Computed values

compound & functional & remark & calculated gap with tail states [eV] \\
\hline
glassy Al₁₂.₂Si₁₂.₂Ta₉.₅O₆₆.₂ & HSE06 & a learned potential made the glass & 5.123 \\
amorphous Si61Ta18Al16Ti5 oxide & HSE06 & a learned potential made the glass & 4.746 \\